AlCu₃Ti₄ (P4mm), Mo substituting for Ti (site 2 of 4), 1 in 16 by HSE → substitution energy E_sub 1.14 eV
GeIr₂LaSn (Cmme) by r²SCAN → lattice constant a 6.254 angstrom, b-axis length 6.256 angstrom, unit cell dimension c 10.45 angstrom
F₄Zr (Ccce) by HSE06+D3 → computed direct band gap 7.900 eV
scheelite-type SrMoO4 (I41/a), Re substituting for Sr, 1 in 4 by HSE → computed largest spacing between adjacent energy levels near the Fermi level 1.558 eV, computed gap between the highest occupied and lowest unoccupied levels 1.345 eV, total spin magnetic moment of the cell 1 Bohr magnetons, largest local magnetic moment (spin contribution) 1.566 Bohr magnetons
C₆Ti₂V₃Zr (C2/m), Mn substituting for Ti, 1 in 4 by r2SCAN+rVV10 (remark: doubtful: it includes the strain energy of another functional's geometry) → substitution energy E_sub 2.84 eV
BiS₂ (C2/m) by HSE06+D3 → average distance from S to the nearest atom 2.318 angstrom
CoFe₂Ge₈Ni (Immm) by optB88-vdW → computed band gap E_g 0.00 eV
Hg₃MgSeTe₃ (R3m) by r²SCAN → volume 33.6 A^3/atom